Computed values

Within GGA-PBEsol, V6Cr5Al [Immm] is found to have a ΘD (elastic) of 466.3 K.
Within r²SCAN, Mn4AuC2As [P-6m2] is found to have a ΘD (elastic) of 414.8 K.
ScTi3Bi2P2 [P-6m2] (P3m1 chemical order, 28% hetero-pairs) was studied in GGA-PBEsol, where its ΘD (elastic) equals 316.4 K.
V2TaC2 [C2/c] was studied in r²SCAN, where its ΘD (elastic) equals 561.3 K.
MgHgS2 [P3m1] was studied in LDA, where its ΘD (elastic) equals 191.1 K.
IrPtSi2 [Pmc21] was studied in r²SCAN, where its ΘD (elastic) equals 393.3 K.
Within r²SCAN, Ga3AlNP3 [Amm2] is found to have a ΘD (elastic) of 504.4 K.
Within GGA-PBEsol, Hf2Zr4RuSn2 [Amm2] is found to have a ΘD (elastic) of 279.8 K.